First-principles data

With r2SCAN with semicore states, we obtain for a Zn atom (bonded to 3 O at 1.89 to 1.96 Å) in amorphous InGaZnO4 of low density (4.75 g/cm³) (defect-free, quenched sample 2) (remark: such values missed their lab check; a learned potential made the glass) a zinc-67 quadrupolar coupling C_Q of 52.2 MHz.